Computed values

Crystal	Symmetry	Functional	Result
antimony(III) oxyfluoride (SbOF)	P2_1/c, #14	PBE+D3	crystal density 5.25 g/cc
MgIn2Te3I2	P3m1, #156	r²SCAN+rVV10	crystal density 5.31 g/cc; energy relative to the most stable decomposition products 26 meV per atom; crystal binding energy relative to isolated atoms 2.88 eV per atom
NaCaCu2P2	P-3m1, #164	r²SCAN	magnetic moment per atom 0.00 μ_B/atom
BaTi(AsO4)2	C2/m, #12	an independent-particle absorption spectrum (r²SCAN, shifted to HSE06's gap)	birefringence at a wavelength of 589 nm 0.049; refractive index at 589 nm 1.87; calculated offset of the absorption edge above Eg 0.46 eV